Calculated properties

Compound & Symmetry & Method & Remark & Energy of mixing ΔE$_{mix}$ (reference states: Mg$_3$Pr and Cd$_3$Pr, both in space group Fm$\bar{3}$m) [meV atom⁻¹] \\
\hline
cubic PrCd$_2$Mg & No. 225 & PBEsol & doubtful: it includes the strain energy of another functional's geometry & -64.38 \\